Simulation summary

At the DFT-PBEsol level, PbCaSr2Te4 (space group P2/m, #10) (uniaxial strain ε = +0.5% along [001]) shows an energy relative to the unstrained cell of 0.121 meV/atom and a uniaxial stress, positive in tension of 0.226 GPa. According to r2SCAN+rVV10, PbCoFeTa (space group F-43m, #216) has a volume of 14.9 Å³ per atom. At the WC level, NiCo3 (space group Pm-3m) (on the lattice of MoCo3) shows a magnetic moment of 1.43 μB per atom. At the PET-MAD-S 1.6 (machine-learned potential) level, ZnCuAgSiSe4 (space group I-4, #82) (+1% biaxial (100) strain at constant perpendicular cell length) (remark: without LO-TO splitting) shows a highest zone-center phonon of 384 cm⁻¹. At the DFT-r2SCAN level, Ir2Rh (space group P-3m1, #164) shows a resistivity times mean free path, ρλ (in the basal plane) of 3.848 10⁻¹⁶ Ω m² and a resistivity times mean free path, ρλ (along c) of 4.690 10⁻¹⁶ Ω m². According to DFT-HSE06, CsLiS (space group R-3m) has an electron effective mass of 0.53 electron masses. According to GFN1-xTB (tight binding), TiSi4C5 (space group P3m1, #156) has a computed band gap of 0.62 eV. According to vdW-DF-cx, Ga2Cu2ScY (space group P-3m1, #164) has a volume of 17.6 Å³ per atom. At the optB88-vdW level, ZnAl2O4 spinel (space group Fd-3m) (-3% biaxial strain in the (110) plane, other dimensions held) shows a computed smallest direct gap of 4.361 eV. According to DFT-PBEsol, MoLi2NaF6 (space group R-3, #148) (uniaxial strain ε = -1.5% along [0001]) has a volume of 12.0 Å³ per atom. According to r2SCAN+D3(BJ), ZrHf2SSe5 (space group Cm, #8) (biaxial ε∥ = +1%, (001) plane) (remark: without LO-TO splitting) has a highest zone-center phonon of 289 cm⁻¹. At the DFT-HSE06 level, Hg2Mg3Se5 (space group R3m, #160) shows a computed smallest direct gap of 1.320 eV. At the HSE06+D3 level, Mo2SSe2Te (space group Pm, #6) (biaxial ε∥ = +2%, (001) plane) shows a lowest optical phonon at the zone centre (negative if imaginary) of 104.6 cm⁻¹. According to DFT-PBEsol, Nb5Fe (space group P4/mmm) (-0.8% biaxial strain in the (001) plane) has a magnetic moment of 0.07 μB per atom. According to DFT-r2SCAN, SnNi2Sb (space group P-6m2, #187) (biaxial ε∥ = +2.4%, (0001) plane) has a resistivity times mean free path, ρλ (in the basal plane) of 8.103 10⁻¹⁶ Ω m², a resistivity times mean free path, ρλ (along c) of 18.50 10⁻¹⁶ Ω m², an energy relative to the unstrained cell of 12.34 meV/atom and a mean in-plane stress, positive in tension of 4.976 GPa. According to DFT-r2SCAN, HgCdC4N4Se3S (space group P1, #1) (remark: doubtful) has a hole mass (harmonic mean over directions) of 3.390 m_e.